{"compound": "PbSi5", "space_group": "C2/m", "system": "+2.4% biaxial strain in the (001) plane, other dimensions held", "method": "HSE06", "calculated E_g^dir [eV]": 0.662, "elastic strain energy [meV/atom]": 15.48, "mean in-plane normal stress in the tension-positive convention [GPa]": 4.310}
{"compound": "ZnGa2GeO6", "space_group": "P-3m1", "method": "MACE-MPA-0+D3(BJ) (machine-learned potential)", "elastic stiffness coefficient c44 [GPa]": 30.97, "Hill-averaged Poisson ratio": 0.275}
{"compound": "Y2SnSe4", "space_group": "C2/m", "method": "TASK", "remark": "doubtful", "CBM effective mass [m_0]": 0.38}
{"compound": "La2Rh", "space_group": "R-3m", "system": "-0.8% biaxial strain in the (0001) plane", "method": "PET-MAD-S 1.6 (machine-learned potential)", "V/N [Å³ per atom]": 31.2}
{"compound": "tetragonal BaLa3Zn2", "space_group": "P4mm, #99", "method": "r2SCAN", "V/N [Å³ per atom]": 33.4}
{"compound": "trigonal ZrPtS3Te", "space_group": "P3m1, #156", "system": "biaxial ε_∥ = -0.5%, (0001) plane", "method": "r2SCAN+D3(BJ)", "remark": "without LO-TO splitting", "highest-frequency Γ mode without LO–TO splitting [cm⁻¹]": 334}
{"compound": "Si2CGe", "space_group": "P63mc", "system": "-0.75% biaxial strain in the (0001) plane", "method": "r2SCAN", "electronic density of states near the Fermi level (within about 0.2 eV) [states/eV per atom]": 0.156, "elastic strain energy [meV/atom]": 1.306, "mean in-plane normal stress in the tension-positive convention [GPa]": -1.767}
{"compound": "SrCuSi", "space_group": "P4/nmm", "system": "on the lattice of SrIrSi", "method": "r2SCAN", "electronic density of states near the Fermi level (within about 0.2 eV) [states/eV per atom]": 0.438, "polarization-averaged intraband plasma energy [eV]": 3.540, "in-plane Drude plasma frequency [eV]": 3.993, "free-carrier plasma energy in the c direction [eV]": 2.389, "ρ_0λ averaged over transport directions [10⁻¹⁶ Ω m²]": 21.56, "bulk resistivity × MFP, basal plane [10⁻¹⁶ Ω m²]": 17.58}
{"compound": "Mg3Mn2HgS6", "space_group": "P3m1", "method": "HSE06", "remark": "not the ground state", "highest spin moment of any atom [μ_B]": 4.523}
{"compound": "Hf5TiMo2Ga4", "space_group": "Cm", "method": "r2SCAN+SOC", "V/N [Å³ per atom]": 17.7}
{"compound": "cubic Au7Rh", "space_group": "Fm-3m, #225", "method": "PBEsol", "electron-phonon coupling constant λ": 0.241, "electron mean free path at 300 K [nm]": 12.11}
{"compound": "In2Ga3AlP6", "space_group": "Pmm2", "method": "r2SCAN", "hole effective mass (harmonic mean over directions) [m_0]": 0.361}
{"compound": "monoclinic Mg2Hg4Se5S", "space_group": "Cm, #8", "method": "HSE06", "crystallographic density D_x [g/cm³]": 6.375, "avg. NN distance r_NN [Å]": 2.564, "unit-cell parameter a [Å]": 7.404, "b lattice parameter [Å]": 12.84, "lattice parameter c [Å]": 7.004, "conventional unit-cell parameter β [°]": 90.02}
{"compound": "tetragonal NiFe2ZnN", "space_group": "P4/mmm, #123", "method": "N12", "formation energy per atom [eV atom⁻¹]": -0.16}
{"compound": "monoclinic Ba3Pd3Zn3AlSi2", "space_group": "Cm, #8", "method": "PBEsol", "remark": "without LO-TO splitting", "highest-frequency Γ mode without LO–TO splitting [cm⁻¹]": 329}
{"compound": "SrPtAs", "space_group": "P63/mmc", "method": "PBEsol", "remark": "doubtful", "e-ph resistivity at 300 K (I ∥ ab) [μΩ-cm]": 36.90, "c-axis electron-phonon resistivity at 300 K [μΩ-cm]": 389.1, "electron-phonon coupling constant λ": 0.860, "electron mean free path at 300 K [nm]": 2.850}